DFT-r2SCAN gives the (100) facet of KHS in Cmcm (d_slab = 9.3 Å) a surface energy γ of 0.21 J/m2.